hexagonal cadmium sulfide (10$\bar{1}$0) with a tetragonal tin dioxide (110) overlayer; r2SCAN+rVV10; ideal work of separation 1.23 J/m²; minimum distance across the interface d$_{min}$ 2.18 Å; interface dipole potential 1.02 eV
orthorhombic niobium monoboride (001) with a cubic copper (111) overlayer; r2SCAN+rVV10; ideal work of separation 3.55 J/m²; minimum distance across the interface d$_{min}$ 2.10 Å; contact potential 1.48 eV
ZrO2-terminated barium zirconate (001)/niobium (110) interface; r2SCAN+rVV10; equilibrium interface separation d$_{eq}$ 2.15 Å
hexagonal niobium nitride (10$\bar{1}$0)/cubic iridium triphosphide (100) contact; r2SCAN+rVV10 with HSE06 band edges (remark: this method failed a lab check: a barrier's change between two metals on one substrate); φ$_{Bn}$ 0.607 eV; φ$_{Bp}$ 0.0886 eV
Au(001) on ZrO2(210) (polar orthorhombic hafnia structure); r2SCAN+rVV10 (remark: this method failed a lab check: a work of adhesion's change between two substrates); ideal work of separation 0.910 J/m²; work of adhesion W$_{ad}$ (at most 2γ_metal) 0.915 J/m²; Young's contact angle 110 °
Pnma Cr3C2(001) on F-43m CuI(110); r2SCAN+rVV10 (remark: this method failed a lab check: work of separation); ideal work of separation 1.61 J/m²
AlAs$_{0.5625}$Sb$_{0.4375}$/aluminum antimonide heterojunction, pseudomorphic on In$_{0.875}$Ga$_{0.125}$As(001); HSE06 + spin-orbit coupling; conduction band offset E$_{c}$(AlSb) − E$_{c}$(AlAs$_{0.5625}$Sb$_{0.4375}$) 0.297 eV; valence band offset E$_{v}$(AlAs$_{0.5625}$Sb$_{0.4375}$) − E$_{v}$(AlSb) -0.331 eV; calculated E$_{g}$(AlAs$_{0.5625}$Sb$_{0.4375}$) 1.37 eV; calculated E$_{g}$(AlSb) 1.33 eV
orthorhombic aluminum tetraoxycarbide (110) with a hexagonal titanium (0001) overlayer, fit 2; r2SCAN+rVV10; minimum distance across the interface d$_{min}$ 1.98 Å; interface dipole potential 0.304 eV